## unsupported (110) nanosheet comprising 8 cationic layers of orthorhombic Pca21-ZrO$_{2}$, polar axis: c, adsorbed H$_{2}$O: 3 per face, cell area: 37 Å²
LDA on r²SCAN+rVV10 geometries results
remark: the same calculation in r2SCAN+rVV10 missed its lab check
specific surface energy (mean of both faces, relative to the crystal and free H2O at 0 K): -0.70 J m⁻²
reaction energy per H$_{2}$O taken up by the bare film (negative if exothermic): -1.877 eV

## a free-standing (101) film of 5 cation layers cut from tetragonal (P42/nmc) HfO2, indexed on a 3.6 × 3.6 × 5.2 Å cell, at -1.5% biaxial strain, bare
r²SCAN+rVV10 results
remark: not checked against measurements
specific surface energy (mean of both faces, relative to the equally strained crystal): 1.44 J m⁻²
energy relative to the unstrained bulk monoclinic (P21/c) phase: 526.4 meV per cation
bulk energy difference ΔE (equally strained parent crystal minus unstrained monoclinic P21/c): 136.8 meV per cation
abs(E$_{vac}$(top face) − E$_{vac}$(bottom face)): 0.00 eV

## isolated slab with 7 metal-atom layers built from bulk P21/c Hf$_{0.5}$Zr$_{0.5}$O$_{2}$ in the (001) orientation, interleaved Hf and Zr atomic planes, adsorbate-free
LDA on r²SCAN+rVV10 geometries results
remark: not checked against measurements
specific surface energy (mean of both faces): 1.91 J m⁻²
energy with respect to the bulk monoclinic (P21/c) phase: 454.2 meV per cation
parent bulk phase energy with the monoclinic (P21/c) bulk set to zero: 0.3 meV per cation
abs(E$_{vac}$(top face) − E$_{vac}$(bottom face)): 0.09 eV